DFT results

crystal, space group, measured, method, formation enthalpy [eV per atom]
RhIrB2, P-6m2, -, DFT-r2SCAN, -0.3
SrAs2S4, P1, -, DFT-r2SCAN, -0.8
BaIr4B4, P4_2/n, -, DFT-PBEsol, -0.4
Na2C2, P6_3/mmc, "Na2C2 (I41/acd): formation enthalpy = 4.1 kcal/mol, or 0.0444 eV/atom", DFT-r2SCAN, 0.2